First-principles data

| Compound | Space group | Method | Formation energy [eV per atom] |
|---|---|---|---|
| HgSnBiSb | I212121 | DFT-r2SCAN | 0.1 |
| Y4Ti4SiGe3 | I4mm | vdW-DF3-opt1 | -0.7 |